Calculated properties

We ran HSE06 on the magnesium–lithium complex (Mg_Al–Li_Al) in AlN (aluminum nitride) (charge -1, spin 1, about Cs symmetry, nucleus: Mg with 4 N at 2.01 to 2.05 Å, part of the defect, 2.02 Å from the atom with the most spin) (remark: the isotropic part lacks core polarization) and found that its smallest-magnitude principal value of the ²⁵Mg hyperfine tensor is 1.14 MHz, its intermediate-magnitude principal value of the ²⁵Mg hyperfine tensor is 2.03 MHz and its magnesium-25 hyperfine interaction along the principal axis of strongest coupling is 2.13 MHz.